First-principles data

Task: estimate the r2SCAN+rVV10 result for CO on bare tetragonal rutile GeO2(110) (coverage 0.93 per nm², intact).
Answer: shortest bond from adsorbate C to surface Ge 2.28 angstrom and largest change in C-O bond length on adsorption -0.008 angstrom